Calculated properties

We ran r²SCAN on monoclinic NbVS₄ [P2/m, monoclinic] (remark: doubtful: it includes the strain energy of another functional's geometry) and found that its total-energy difference E − E_Cmmm is -46.42 meV/atom.
When rhombohedral WV [R3̄m, rhombohedral] is calculated with r²SCAN (remark: doubtful: it includes the strain energy of another functional's geometry), the total-energy difference E − E_Cmmm is 376.0 meV/atom.
When tetragonal TaBiO₄ [I4₁/a, tetragonal] is calculated with GGA-PBEsol, the total-energy difference E − E_Cmmm is -106.7 meV/atom.
We ran DFT-LDA on tetragonal Ta₂O₅ [I4/mmm, tetragonal] and found that its total-energy difference E − E_Cmmm is 190.5 meV/atom.
We ran EAM (force field) on B2 WTa and found that its total-energy difference E − E_Cmmm is 27.02 meV/atom.
We ran AM05 on tetragonal Fe₃Mn [P4/mmm, tetragonal] (remark: doubtful: it includes the strain energy of another functional's geometry) and found that its total-energy difference E − E_Cmmm is 8.38 meV/atom.
When tetragonal ZnMg₃O₄ [P4/mmm, tetragonal] is calculated with GGA-PBEsol, the total-energy difference E − E_Cmmm is 0.48 meV/atom.
We ran r²SCAN on cubic AgCo [Pm3̄m, cubic] (remark: doubtful: it includes the strain energy of another functional's geometry) and found that its total-energy difference E − E_Cmmm is 150.7 meV/atom.
We ran MACE-MPA-0 (machine-learned potential) on AgZr2 [Fd-3m] and found that its total-energy difference E − E_Cmmm is 10.95 meV/atom.
When rhombohedral MnW [R3̄m, rhombohedral] is calculated with MACE-MPA-0 (machine-learned potential) (remark: not the ground state), the total-energy difference E − E_Cmmm is 235.2 meV/atom.
We ran GGA-PBE on TiSi [P63/mmc] (remark: doubtful: it includes the strain energy of another functional's geometry) and found that its total-energy difference E − E_Cmmm is 455.5 meV/atom.
We ran PET-OMAD-S (machine-learned potential) on cubic InCd [Pm3̄m, cubic] and found that its total-energy difference E − E_Cmmm is 21.74 meV/atom.
We ran MACE-MPA-0 (machine-learned potential) on rhombohedral FeCo [R3̄m, rhombohedral] and found that its total-energy difference E − E_Cmmm is 63.22 meV/atom.
We ran GGA-PBE on cubic CuCo [Pm3̄m, cubic] (remark: doubtful: it includes the strain energy of another functional's geometry) and found that its total-energy difference E − E_Cmmm is 86.64 meV/atom.
We ran PET-OMAD-S (machine-learned potential) on RuCu [Pm-3m] and found that its total-energy difference E − E_Cmmm is 81.78 meV/atom.
When orthorhombic Nb₂O₅ [Pmmn, orthorhombic] is calculated with GGA-PBEsol, the total-energy difference E − E_Cmmm is -12.99 meV/atom.
When monoclinic SbNbO₄ [P2₁/c, monoclinic] is calculated with GGA-PBEsol, the total-energy difference E − E_Cmmm is -154.2 meV/atom.
We ran rSCAN on cubic MoTi [Pm3̄m, cubic] (remark: doubtful: it includes the strain energy of another functional's geometry) and found that its total-energy difference E − E_Cmmm is 65.43 meV/atom.
When orthorhombic AsTaO₄ [Pnna, orthorhombic] is calculated with RPBE (remark: doubtful: it includes the strain energy of another functional's geometry), the total-energy difference E − E_Cmmm is -184.8 meV/atom.